First-principles data

orthorhombic molybdenum phosphide [Pnma, orthorhombic]; DFT-HSE06; D(E) averaged from about 0.2 eV below to about 0.2 eV above E_F: 0.301 states/eV per atom